DFT results

Task: estimate the r2SCAN+rVV10 result for a Si atom (in Cl3Si; bonded to 3 Cl, and to O of the surface) of reacted SiCl4 (split into Cl3Si (on O) and Cl (on Hf)) on amorphous HfO2 with 6.7 F per nm² (coverage 0.84 per nm²) (remark: one small patch, and a learned potential made the glass; the surface is metastable, as it has a lower form; other products may be lower).
Answer: shortest bond length Si-Cl 2.01 Å, longest bond length Si-Cl 2.03 Å, bond length Si-O (to the surface) 1.64 Å and height above the adsorbate-free surface's top heavy atom -0.7 Å

Task: estimate the r2SCAN+rVV10 result for a Si atom (in Cl5Si2; bonded to 2 Cl and Si, and to O of the surface) of the adsorbed product of the step O-H* + Si2Cl6 → O-Si(SiCl3)Cl2* + HCl (SiCl3 = trichlorosilyl) on hydroxylated wurtzite ZnO(10-10), with 3.0 terminal OH, 3.0 bridging OH and 3.0 H2O per nm² (coverage 0.75 per nm²) (remark: the product may have lower forms).
Answer: shortest bond length Si-Cl 2.05 Å, longest bond length Si-Cl 2.06 Å, bond length Si-Si 2.33 Å, bond length Si-O (to the surface) 1.59 Å and height above the adsorbate-free surface's top heavy atom 1.6 Å

Q: What does r2SCAN+rVV10 give for a Si atom (in Cl3Si; bonded to 3 Cl, and to Ge of the surface) of the adsorbed product of the step Ge-H* + SiCl4 → Ge-SiCl3* + HCl on hydrogen-passivated Ge(100)-2×1 surface with a single H on every dimer atom (at a coverage of 0.78/nm²) (remark: the product may have lower forms)?
A: The shortest bond length Si-Cl is 2.05 Å, the longest bond length Si-Cl is 2.06 Å, the bond length Si-Ge (to the surface) is 2.37 Å and the height above the adsorbate-free surface's top heavy atom is 2.1 Å.

Q: What does r2SCAN+rVV10 give for a Si atom (bonded to 4 Cl, and to O of the surface) of intact adsorbed SiCl4 on AlN(0001) with OH (θ = 3/4) and H₂O (θ = 1/4) coadsorbed on separate top-layer Al atoms (at a coverage of 1.00/nm²) (remark: the slab has an unscreened polarization field; the surface is metastable, as it has a lower form; partly dissociated, with a bond stretched by over 18%; a bond of the surface opens)?
A: The shortest bond length Si-Cl is 2.09 Å, the longest bond length Si-Cl is 2.39 Å, the bond length Si-O (to the surface) is 1.61 Å and the height above the adsorbate-free surface's top heavy atom is 1.8 Å.